Calculated properties

Crystal & Symmetry & Case & Method & Remark & Result \\
\hline
4H-SiC & P63mc & S on C's site next to interstitial F, 4H polytype, charge +1, on the C site with 4 Si at 1.88 to 1.90 Å, atom: Si with 3 C at 1.87 to 1.88 Å, 1 F at 1.91 Å and 1 S at 2.25 Å, 1.9 Å from the defect & HSE06 ΔSCF on r2SCAN geometries & such values missed their lab check; the frozen core may make Si's shifts 10 to 20% too large & Si 2p core-level shift relative to the same site in the perfect crystal 1.14 eV; Si 2p core-level binding energy shift relative to the average over Si sites in the perfect crystal 1.16 eV \\
baddeleyite-type hafnium oxide & - & nearest-neighbor Y_Hf–V_O pair, ground-state structure at each charge state q & HSE06 & its two charges lie on unlike sites or axes; not checked against measurements & trap level E_t − E_v (-1/0) 4.52 eV; pressure coefficient of ε(0/-1) − E_V 1 meV/GPa; d[E_C − ε(0/-1)]/dP -1 meV/GPa \\
wurtzite GaN & P63mc & Tc on Ga's site, charge +2, spin 1, about C3v symmetry, nucleus: Ga with 4 N at 1.93 to 2.03 Å, 3.26 Å from the atom with the most spin, mean of 3 alike & DD-PBE0 on HSE06 geometries & the isotropic part lacks core polarization & A_iso(⁶⁹Ga) 20.7 MHz; dipolar hyperfine coupling T(⁶⁹Ga) (A∥ = A_iso + 2T) 3.10 MHz \\
indium gallium oxide (amorphous, 3 In per 1 Ga) & - & O atom (bonded to 2 In and 1 Ga; 3.41 Å from the defect) at two interstitial H from a split H2 (charge 0; as one H on metal and a hydroxyl; the metals nearest to either H are In at 1.9 Å, In at 2.4 Å, Ga at 2.4 Å, In at 2.5 Å and In at 2.9 Å) & LAK on r2SCAN geometries & such values missed their lab check; a learned potential made the glass & ¹⁷O QCC (C_Q) 4.66 MHz \\
N diffusion along the Σ7 (0001) twist grain boundary in hcp Ru & - & - & PBEsol & the same calculation in r2SCAN missed its lab check & ΔE_sub of N relative to the most stable N state there 1.78 eV; ΔE(N_i) relative to the most stable N state there 0.00 eV \\
Y at the coincidence interface of Cu(111) with Ta-terminated trigonal Ta2N(0001) & - & one solute atom per 0.72 nm², matched at 13:9 surface cells, rotated by 13.9°, Ta2N strained by -1.2% and -1.2% & PBEsol & the same calculation in r2SCAN missed its lab check; an idealized interface, with no sites tried inside the Ta2N; the conductor would break within itself first & change in ideal work of separation per segregant atom, Rice-Wang thermodynamic model, segregant on the Cu fracture surface (negative if embrittling) -1.30 eV \\
gaseous NbF5(thf)⁺ & - & doublet, in loosely held pieces, cation of: pentafluoro(tetrahydrofuran)niobium & ωB97X-D3(BJ) & - & ZPE correction 3.458 eV \\
diamond-cubic germanium & No. 227 & nearest-neighbor V_Ge–V_Ge pair, net magnetization 2 μB (q = -2), 1 μB (q = -3) & HSE06 & the spin is unsure; a lower electronic state was found; less sure for a partly filled level; such barriers missed their lab check, and real ones can be far lower & non-radiative electron-capture barrier by Marcus theory, starting from charge state -2 0.24 eV; E_b (Marcus), hole capture, q = -3 0.93 eV \\
reaction Al(C2H5)3* + CuI* → Al(C2H5)3I* + Cu* on Al/Cu-terminated θ-CuAl2(101) & - & - & r2SCAN+rVV10//rev-vdW-DF2 & the same calculation in rev-vdW-DF2 missed its lab check; only an estimate, as no saddle converged & transition-state energy relative to the separately adsorbed reactants 1.45 eV \\
the reaction H2* → 2 H* on Al-terminated γ-TiAl(110) precovered with 7.3 I per nm² & - & 1.37 nm² cell & r2SCAN+rVV10//rev-vdW-DF2 & the same calculation in rev-vdW-DF2 missed its lab check on clean surfaces' barriers; the surface itself rearranges; the layer rearranges into a lower form than its reference; an adsorbed state may be short-lived; counts from the reactant's rearranged layer; the search may have missed a lower arrangement of the layer; may include a further rebuilding of the surface; the saddle is mainly another motion than the bond's breaking; the slab's lower magnetic state isn't used & energy barrier for the surface reaction from the adsorbed initial state 0.80 eV; reverse activation barrier from the separately adsorbed products 2.94 eV \\
CuAu-I ordered In0.5Ga0.5As & - & nearest-neighbor C_As–Sn_In pair, chemically ordered alloy, most stable configuration at every charge state & HSE06 & not checked against measurements & V_rel (q = 0) -30.1 Å³; rate of change of formation energy with (001) in-plane biaxial tensile strain at charge 0 116 meV/%; min. dE_f/dε over orientations (uniaxial stress ∥ [100], tetragonal cell, tensile ε > 0, q = 0) 48 meV/%; upper limit over orientations of the formation energy vs. tensile strain slope, [100] uniaxial stress in the tetragonal setting, charge 0 66 meV/% \\
zinc-blende gallium arsenide & No. 216 & Rh_Ga center, net magnetization 1 μB (q = +1), 2 μB (q = 0) & DD-r2SCAN & the spin is unsure & ΔQ (+1/0) 2.28 amu^½ Å; largest atomic displacement between the +1 and 0 charge states 0.10 Å \\